Simulation summary

[PBEsol on HSE06 geometries] wurtzite gallium mononitride, Ga-site Mo, charge +2, spin 1/2, about Cs symmetry, nucleus: Ga with 4 N at 1.92 to 2.03 Å, 3.27 Å from the atom with the most spin: nuclear quadrupole coupling constant (NQCC) of gallium-69 = 30.9 MHz, Voronoi spin population of the atom = 0.003 electrons